Crystal  Space group  Functional  Result
Al2(HPO3)3  P63/m  DFT (r2SCAN)  mean Al Bader volume 3.2 Å3; mean H Bader volume 10.7 Å3; mean P Bader volume 3.5 Å3; mean O Bader volume 15.4 Å3
CuGa2Al6  Immm  DFT (r2SCAN)  plasma frequency 6.25 eV; rms Fermi velocity ⟨v_F²⟩^(1/2) 9.97 ×10⁵ m/s; interconnect figure of merit ρλ 13.0 ×10⁻¹⁶ Ω m²; smallest principal plasma frequency 6.06 eV; max. plasma freq. 6.37 eV; ρλ product along the best axis 12.6 ×10⁻¹⁶ Ω m²